DFT results

Q: What does DFT-PBE give for ErScPt2 in Fm-3m (remark: 4f moments left out)?
A: The net magnetic moment is 0.00 μB/atom.

Q: What does DFT-r2SCAN give for Ca3OsH6 in Cmc2_1?
A: The calculated band gap is 0.38 eV.